First-principles data

intermetallic Ca3Mg in P63/mmc was studied in HSE06 (remark: doubtful: it includes the strain energy of another functional's geometry), where its enthalpy of mixing ΔH_mix with respect to pure P63/mmc magnesium and P63/mmc calcium equals -4.451 meV atom⁻¹.